DFT results

Y2Mg2Zn15(10-11) surface (space group R-3m)
functional: DFT (r2SCAN)
surface energy: 1.20 J/m²

ScZr2Ir2AgSnSb2 (space group Imm2)
functional: HSEsol
calculated band gap: 1.14 eV

PdBi (space group P63/mmc)
functional: r2SCAN+rVV10
bulk modulus: 106 GPa

CsPt10As3 (space group Amm2)
functional: phonons alone in r2SCAN, at 300 K
mean free path of electrons at 300 K in r2SCAN: 4.7 nm

NiPtO3 (space group R3c), temperature: 300
functional: Boltzmann equation in r2SCAN+U
remark: without scattering by spins
mean lattice thermal conductivity in r2SCAN+U at 300 K: 42.7 W/(m K)
lattice thermal conductivity in its worst direction at 300 K by the Boltzmann equation in r2SCAN+U: 41.45 W/(m K)
ratio of the best direction's lattice thermal conductivity to the worst's at 300 K by the Boltzmann equation in r2SCAN+U: 1.09

Fe4CoNi2(0001) surface (space group R-3m)
functional: DFT (r2SCAN)
surface energy: 2.22 J/m²

BaPt3Zn2 (space group Cmmm), (100) surface
functional: r2SCAN+rVV10
work function: 3.80 eV

AlSnGeSb (space group R3m), temperature: 300
functional: Boltzmann equation in r2SCAN+rVV10
mean lattice thermal conductivity in r2SCAN with dispersion forces at 300 K: 25.8 W/(m K)
lattice thermal conductivity in its worst direction at 300 K by the Boltzmann equation in r2SCAN: 21.14 W/(m K)
ratio of the best direction's lattice thermal conductivity to the worst's at 300 K by the Boltzmann equation in r2SCAN: 1.33
mean width of the phonons, as a share of their frequency, at 300 K by the Boltzmann equation in r2SCAN: 0.40 %
share of the lattice thermal conductivity that is tunnelling between modes at 300 K by the Boltzmann equation in r2SCAN: 0.18 %

MoO3 (space group R3c), carriers: holes
functional: PBEsol, with the gap widened to HSE06's
electronic permittivity with the gap widened to HSE06's: 5.1
static permittivity with the gap widened to HSE06's: 19.5

Bi4Ti3O12 (space group Aea2)
functional: hybrid DFT (HSE06)
formation energy: -2.12 eV per atom

BaSiI (space group Pmm2)
functional: DFT (r2SCAN)
density: 3.87 g/cm³
cohesive energy: 3.83 eV/atom

CdGa4ON4 (space group R3m)
functional: r2SCANh
formation energy: -0.76 eV per atom

BaOsIrB2 (space group Cccm)
functional: r2SCAN, with independent particles
film's extinction coefficient k at 248 nm: 1.53
film's refractive index n at 248 nm: 2.58

Nd2Cu3Zn3Ge3(10-10) surface (space group P-62m)
functional: DFT (r2SCAN)
remark: perhaps lowered by a distortion
surface energy: 1.06 J/m²

BaGaSiH (space group P3m1), temperature: 300
functional: Boltzmann equation in PET-MAD, on a structure that the potential relaxed and DFT didn't
share of the lattice thermal conductivity that is tunnelling between modes at 300 K by the Boltzmann equation in a learned potential: 0.00 %
share of the heat-carrying phonons' scattering that is by four-phonon collisions at 300 K by the Boltzmann equation in a learned potential: 12.0 %
free path beyond which half of the heat is carried at 300 K by the Boltzmann equation in a learned potential: 89.6 nm
lattice thermal conductivity along a at 300 K by the Boltzmann equation in a learned potential: 9.55 W/(m K)
lattice thermal conductivity along b at 300 K by the Boltzmann equation in a learned potential: 9.55 W/(m K)
lattice thermal conductivity along c at 300 K by the Boltzmann equation in a learned potential: 7.37 W/(m K)

Sc2Si4O11 (space group C2/c)
functional: DFT (r2SCAN)
volume: 11.3 Å³ per atom

WO3(311) surface (space group Fd-3m)
functional: r2SCAN+U
remark: may be polar
surface energy: 0.84 J/m²

BaSr2H6 (space group P-3m1)
functional: HSE06+D3
volume: 17.3 Å³ per atom

lithium niobate-type MgGeO3
functional: G0W0 from r2SCAN, with spin-orbit coupling where it matters, averaged at 300 K, over all directions
mean hole mass by G0W0: 2.51 mₑ

P4S6(10-1) surface (space group P21/c)
functional: r2SCAN+rVV10
surface energy: 0.18 J/m²

AlAsO4 (space group Cmmm)
functional: DFT (r2SCAN)
magnetic moment: 0.00 μB per atom

ScHfAs2 (space group P4/mmm)
functional: DFT (r2SCAN)
density: 7.78 g/cm³
energy above competing phases: 20 meV/atom
cohesive energy: 5.41 eV/atom
states at Fermi level: 0.34 per eV per atom

rock-salt CaO
functional: DD-r2SCANH
calculated band gap: 6.73 eV
lab value: band gap 7.0 eV (NaCl type, approximate value)

ScAlTeO6 (space group P42nm)
functional: hybrid DFT (HSE06)
calculated least direct gap: 4.28 eV
calculated band gap with spin-orbit coupling: 4.29 eV

WPt (space group Pmma)
functional: r2SCAN+rVV10
volume: 15.1 Å³ per atom

Mg4SnAs2Se3(101) surface (space group I-4m2)
functional: DFT (r2SCAN)
remark: may be polar
surface energy: 0.64 J/m²

LaBiTc2O10 (space group Pc), gap: HSE06, wavelength: 589, thickness: 500
functional: DFT (r2SCAN)
calculated Kane energy of the transition across the least direct gap: 0.19 eV

In7SnO12 (space group R-3)
functional: DFT (r2SCAN)
formation energy: -1.78 eV per atom

spinel ZnAl2S4(311) surface
functional: DFT (r2SCAN)
surface energy: 0.69 J/m²

Te4S (space group P3221)
functional: r2SCAN+rVV10
density: 5.63 g/cm³
energy above competing phases: 18 meV/atom
cohesive energy: 2.60 eV/atom

KInP2 (space group P21)
functional: G0W0 with spin-orbit coupling
calculated band gap: 2.01 eV

Gd2WO6 (space group P212121)
functional: DFT (r2SCAN)
bulk modulus: 142 GPa